Computed values

DFT (PBEsol) predicts that rhombohedral Zn4SnSSe4 (R3m, No. 160) has a formation energy of -0.56 eV/atom.
BEEF-vdW predicts that monoclinic In4AsPSb2 (Cm, No. 8) has a transverse speed of sound in a polycrystal of 2.049 km/s and an elastic Debye temperature of 212.4 K.